{"compound": "niobium oxide Nb₂O₅", "space_group": "No. 62", "method": "DFT (PBEsol)", "formation energy [eV per atom]": -2.67, "experiment": "Nb2O5 (phase not stated): formation enthalpy = -454 kcal/mol (298 K)"}
{"compound": "PtNi5", "space_group": "P-62m", "method": "r2SCAN meta-GGA", "remark": "doubtful: it includes the strain energy of another functional's geometry", "formation energy [eV per atom]": -0.01}